## triclinic Ru2Hf2La3CaO12 (-112) [P1]
r2SCAN meta-GGA results
surface energy: 1.37 J/m^2

## Cu2Mg9Zn14Te24 [Pm]
r2SCAN meta-GGA results
rigidity modulus: 20 GPa
Young's modulus E: 52 GPa

## La2IrO6 [P21/c], neutral O vacancy, O-rich
r2SCAN meta-GGA results
E_form: 2.71 eV

## Cd2V2O7 [Fd-3m]
r2SCAN+U results
theoretical smallest valence-to-conduction band separation at the same k-point: 1.91 eV

## monoclinic Ga2Si2O7 (11-1) [C2/c]
r2SCAN meta-GGA results
surface energy: 0.88 J/m^2

## monoclinic Co2SiP (011) [P21/c], ISPIN = 1
r2SCAN meta-GGA results
surface energy: 2.20 J/m^2

## B2AsP [Pna21], (110) surface
r2SCAN+rVV10 results
surface energy: 1.68 J/m^2

## monoclinic BeCu4 (11-2) [P21/m]
PET-MAD results
adsorption energy of intact H2O from a machine-learned potential, with geometries optimized by the same potential: -0.52 eV

## tetragonal AlReSi [I4mm]
GGA-PBEsol results
volume per atom: 13.4 Å^3/atom

## orthorhombic Ca2GeSe4 (100) [Pnma], against: water
band alignment (HSE06, as a correction to r2SCAN+rVV10) results
remark: about 0.6 eV less on a face of like energy
OER driving force of photogenerated holes at pH 7 from HSE06: 1.69 eV

## monoclinic WMn3CsSi8O24 [P2]
r2SCAN meta-GGA results
rigidity modulus: 28 GPa
Young's modulus E: 70 GPa

## orthorhombic Ga2BaTe4 [Fddd]
r2SCAN+rVV10 results
magnetic moment: 0.00 Bohr magnetons per atom

## orthorhombic Be2B2O5 [Fdd2]
r2SCAN meta-GGA results
particle flatness (Wulff model): 4.35
proportion of the equilibrium particle surface occupied by the dominant facet type: 70 %
average surface energy of the equilibrium crystal shape: 0.35 J/m^2
formation energy E_f of 5 nm NPs: -2.628 eV/atom

## orthorhombic Nb12TaNaO33 [Amm2]
r2SCAN meta-GGA results
volume per atom: 14.8 Å^3/atom

## trigonal Pa3RbO8 [P-3m1]
r2SCAN+rVV10 results
heat of formation: -3.60 eV/atom

## Ta2WN5 [C2/m], (110) surface
r2SCAN meta-GGA results
surface energy: 1.18 J/m^2